| formula | system | method | remark | result |
|---|---|---|---|---|
| a-HfO2 (6.7 OH/nm²) | reaction O-H* + HfCl4 → O-HfCl3* + HCl at a full inhibitor layer of trimethoxy(propyl)silane (bound by Si(nPr)(OMe)3 + H* → SiC5H13O2* + CH4O; 2.5 per nm²), less one molecule per cell,, 10 Pa gas pressure, 1.19 nm² cell | transition-state theory on HSE06-D3(BJ)//r2SCAN+rVV10 | not checked against measurements; one patch of a glass that a learned potential made; with estimated vibrations | Arrhenius parameter Ea for the rate constant from the adsorbed state at 250 °C 0.72 eV; log10(k/s⁻¹) from the adsorbed state at 250 °C 6.2; log10(k_rev/s⁻¹) at 250 °C 8.1; Arrhenius activation energy for product desorption into the gas phase at 250 °C 0.33 eV; log10 k in s⁻¹ for the product desorption step at 250 °C 11.1; lg of the reactive collision probability at the surface at 250 °C 0.0 |
| methylated amorphous SiO2 as a model for SiOCH, with 2.8 Si–CH3 nm⁻² and 1.4 OH nm⁻² | reaction O-H* + Ru(tmm)(CO)3 → O-Ru(CO)3(tmm·H)* (Ru(tmm)(CO)3 = tricarbonyl(trimethylenemethane)ruthenium) at a full inhibitor layer of pivalic acid (bound by tBuCOOH + OH* → C5H9O2* + H2O; 0.7 per nm²), 10 Pa gas pressure, 1.45 nm² cell | transition-state theory on r2SCAN+rVV10 | not checked against measurements; one patch of a glass that a learned potential made; the slab may have a lower form; with estimated vibrations | Arrhenius parameter Ea for the rate constant from the adsorbed state at 250 °C 1.47 eV; log10 of the forward prefactor in s⁻¹ at 250 °C, with the adsorbed state as the initial state 13.1; log10(k/s⁻¹) from the adsorbed state at 250 °C -1.0; log10(k_rev/s⁻¹) at 250 °C 3.5; log10(forward TOF / s⁻¹) at 250 °C, without the back reaction -10.2 |